Formula & Case & Functional & Remark & Quadrupolar coupling C_Q(²H) [MHz] & EFG asymmetry parameter η \\
\hline
melt-quenched amorphous InGaZnO$_4$ (quench rate 270 K/ps) & H atom (neighbours In at 1.78 Å (which has 4 O), Zn at 1.80 Å (4 O); nearest O at 2.55 and 2.70 Å) at an O vacancy holding one H (charge +1; as H on metal; the missing O was bonded to 2 In, 1 Ga and 1 Zn; nearest metals In at 2.0 Å, Zn at 2.2 Å, In at 2.8 Å, Ga at 3.3 Å and Ga at 3.5 Å) & LAK on r²SCAN geometries & such values missed their lab check, which had only other elements; a learned potential made the glass; includes a lasting rearrangement of the glass & 0.075 & 0.12 \\
amorphous 3:1:1 indium-gallium-zinc oxide & H atom (neighbours Ga at 1.67 Å (which has 4 O), In at 1.79 Å (5 O); nearest O at 2.35 and 2.44 Å) at interstitial H (charge -1; as H on metal; nearest metals Ga at 1.7 Å, In at 1.8 Å, Zn at 2.7 Å, In at 3.2 Å and In at 3.3 Å) & r2SCAN & such values missed their lab check, which had only other elements; a learned potential made the glass; usually not the lowest form at this charge & 0.103 & 0.04 \\
amorphous InZnO_x (In/Zn = 1/5) & H atom (neighbours Zn at 1.70 Å (which has 3 O), Zn at 1.98 Å (3 O), In at 2.11 Å (4 O); nearest O at 2.80 and 2.84 Å) at an O vacancy holding two H (charge +2; as one H on metal and a hydroxyl; the missing O was bonded to 1 In and 3 Zn; nearest metals Zn at 1.9 Å, Zn at 2.2 Å, In at 2.3 Å, Zn at 2.8 Å and Zn at 3.1 Å) & HSE06 on r²SCAN geometries & such values missed their lab check, which had only other elements; a learned potential made the glass & 0.047 & 0.55 \\
amorphous 1:1:2 indium-gallium-zinc oxide & H atom (neighbours In at 1.71 Å (which has 4 O), Zn at 1.84 Å (3 O); nearest O at 2.58 and 2.58 Å; H at 2.23 Å) at an O vacancy holding two H (charge 0; as two H on metals; the missing O was bonded to 2 In and 2 Zn; nearest metals Zn at 2.1 Å, Zn at 2.2 Å, In at 2.2 Å, In at 2.5 Å and Zn at 3.5 Å) & HSE06 on r²SCAN geometries & such values missed their lab check, which had only other elements; a learned potential made the glass & 0.089 & 0.08 \\
amorphous GaZnO_x (Ga/Zn = 5/1) & H atom (neighbours Ga at 1.55 Å (which has 3 O), Zn at 1.98 Å (3 O); nearest O at 2.44 and 2.56 Å; H at 2.29 Å) at an O vacancy holding two H (charge 0; as two H on metals; the missing O was bonded to 2 Ga and 2 Zn; nearest metals Zn at 1.8 Å, Ga at 2.0 Å, Ga at 2.1 Å, Zn at 2.3 Å and Ga at 3.3 Å) & LAK on r²SCAN geometries & such values missed their lab check, which had only other elements; a learned potential made the glass & 0.091 & 0.07 \\
amorphous 10:1:1 indium-gallium-zinc oxide & H atom (neighbours In at 1.85 Å (which has 4 O), In at 2.08 Å (5 O); nearest O at 2.56 and 2.76 Å) at an O vacancy holding one H (charge +1; as H on metal; the missing O was bonded to 4 In; nearest metals In at 2.0 Å, In at 2.3 Å, In at 2.6 Å, In at 2.7 Å and Ga at 3.4 Å) & HSE06 on r²SCAN geometries & such values missed their lab check, which had only other elements; a learned potential made the glass & 0.053 & 0.19 \\
amorphous In-Ga-Zn oxide (In:Ga:Zn = 1:2:1) & H atom (of a hydroxyl; nearest O at 0.971 and 2.24 Å; its O has Ga at 1.90 Å (which has 4 O), Ga at 1.97 Å (5 O)) at interstitial H (charge +1; as a hydroxyl; nearest metals Ga at 2.4 Å, Ga at 2.4 Å, Zn at 2.4 Å, Ga at 2.7 Å and Zn at 2.8 Å) & r2SCAN & such values missed their lab check, which had only other elements; a learned potential made the glass & 0.278 & 0.06 \\
amorphous In-Ga-Zn oxide (In:Ga:Zn = 2:1:1) & H atom (of a hydroxyl; nearest O at 1.016 and 1.55 Å; its O has Ga at 1.98 Å (which has 4 O), Zn at 2.26 Å (5 O), In at 2.28 Å (6 O)) at interstitial H (charge +1; as a hydroxyl; nearest metals Ga at 2.3 Å, Zn at 2.5 Å, In at 2.7 Å, Ga at 2.7 Å and Zn at 2.8 Å) & HSE06 on r²SCAN geometries & such values missed their lab check, which had only other elements; a learned potential made the glass & 0.157 & 0.11 \\
amorphous 2:2:1 indium-gallium-zinc oxide & H atom (of a hydroxyl; nearest O at 1.010 and 1.49 Å; its O has Ga at 1.82 Å (which has 4 O), In at 2.13 Å (6 O)) at interstitial H (charge +1; as a hydroxyl; nearest metals Ga at 2.3 Å, Ga at 2.3 Å, Zn at 2.4 Å, Zn at 2.5 Å and In at 2.6 Å) & HSE06 on r²SCAN geometries & such values missed their lab check, which had only other elements; a learned potential made the glass; includes a lasting rearrangement of the glass & 0.159 & 0.15 \\